Calculated properties

| Compound | Symmetry | System | Theory | Remark | Result |
|---|---|---|---|---|---|
| AlGa3N4 | Cm | - | GFN1-xTB (tight binding) | - | average volume per atom 12.8 Å3/atom |
| GeSi | I4̄m2, tetragonal | B_Si (next to 2 Ge and 2 Si), 1 out of 15 | LDA | - | substitution energy E_sub 0.84 eV |
| AlCl₃ | C2/m, monoclinic | two-dimensional crystal, 3 monolayers | PBE+D3(BJ) | - | electron affinity (EA) 2.56 eV |
| AlGaN₂ | R3m, rhombohedral | Pb_Al, 1 out of 7 | PBE+D3(BJ) | - | net magnetic moment of the simulation cell (spin only) 0.926 μB; highest spin moment of any atom 0.258 μB |
| beta-Ag₂Te | - | (0 1 0)-oriented surface, d_slab = 8.8 Å | r2SCAN+D4 | - | ionization energy 4.88 eV |
| Cs₂Hg₂S₃Se₃Y₂ | Cm, monoclinic | - | PBEsol | - | directionally averaged hole effective mass (harmonic mean) 0.464 mₑ; excess enthalpy over a mechanical mixture of Cmcm CsYHgSe₃ and Cmcm CsYHgS₃ 5.906 meV per atom |
| NiRu₅ | Pmn2₁, orthorhombic | - | PBE | - | electronic DOS in a window of about ±0.4 eV centered on the Fermi energy 1.064 states/eV per atom; Hill-averaged shear modulus GH 149.9 GPa; aggregate Young's modulus Y (VRH) 383.7 GPa; Poisson's ratio (Voigt–Reuss–Hill average) 0.280; aggregate compressional wave velocity VP 6.480 km s⁻¹; polycrystalline transverse sound velocity 3.585 km s⁻¹ |
| AsGa₄PSb₂ | Pm, monoclinic | - | MACE-MPA-0+D3(BJ) (machine-learned potential) | - | B0 67 GPa |
| Co | Fm-3m | (110) surface, 12.4 Å film | PBE | - | net magnetic moment μ 1.70 μB per atom |
| GaAlAs2 | Pmc21 | - | r2SCAN+D3(BJ) | doubtful: it includes the strain energy of another functional's geometry | formation enthalpy -0.51 eV/atom |
| Mg₂N₄SiSn | I4̄, tetragonal | (1 0 0)-oriented surface, d_slab = 7.1 Å | PBEsol | - | average nearest-neighbor distance ⟨dNN⟩ 1.855 Å; film thickness measured between the outermost atomic centers 6.361 Å; minimum nearest-neighbour distance 1.711 Å |
| In₄SSeTe₂ | Pm, monoclinic | two-dimensional crystal, 1-layer slab | HSE06@PBE | - | ionization energy 6.10 eV |
| VO2 | - | (001) film, about 7 Å thick, with Nb for the outermost V | PBE | - | work function φ 4.07 eV |
| Al₃AsN₂ | Cm, monoclinic | Te_As, 1 out of 5 | PBE | - | substitution energy E_sub 1.14 eV |
| As₂Cd | I4₁22, tetragonal | Si_As, 1 out of 16 | r2SCAN | - | a-axis lattice constant 8.054 Å; c lattice constant 4.693 Å; doped-site bond distance d_avg, averaged over the 4 nearest neighbours 2.488 Å; volumetric strain based on volume per atom -0.238 % |
| GaO₃Sc | Cm, monoclinic | - | PBE | - | mass density 4.634 g/cc; average nearest-neighbor distance ⟨dNN⟩ 1.965 Å; a-axis lattice constant 12.01 Å; lattice parameter b 3.134 Å; c lattice constant 6.465 Å; angle between the a and c axes of the conventional cell 106.6 ° |
| 6R-S₂Ta | - | V_S⁰ (site 2 of 4), Ta-rich case, periodic cell with 24 atoms | vdW-DF | doubtful: it includes the strain energy of another functional's geometry | E_f 1.14 eV |
| α-ZrSi | Pnma | (001) surface, 7.9 Å film | PET-MAD-S 1.6 (machine-learned potential) | - | surface energy σ 2.34 J/m² |
| InN₅Sc₃Y | Imm2, orthorhombic | - | optB88-vdW | - | CBM effective mass 0.31 mₑ |
| ZrTiSi2 | Pmn21 | (010) surface, 6.8 Å film | PBE | - | work function φ 2.70 eV |
| O₅TaV | Pmn2₁, orthorhombic | - | PBE | - | a-axis lattice constant 3.756 Å; lattice parameter b 3.981 Å; c lattice constant 12.48 Å; mass density 5.551 g/cc; average nearest-neighbor distance ⟨dNN⟩ 1.788 Å; minimum nearest-neighbour distance 1.598 Å |
| Ge₅N₈Si | Pm, monoclinic | V_N⁰ (site 8 of 8), calculated in a cell of 28 atoms | PBEsol | - | mean outward NN displacement Δr around the defect -0.080 Å; largest displacement of a host atom 0.081 Å |
| HfS₂Se₂Ti | P3̄m1, trigonal | Tiᵢ⁰, 24-atom cell, chemical potentials of the pure elements | PBE+D3(BJ) | - | E_f -2.39 eV |
| D03 Fe₃Si | - | (1 1 0)-oriented surface, d_slab = 7.8 Å | PBEsol | - | highest spin moment of any atom 2.554 μB |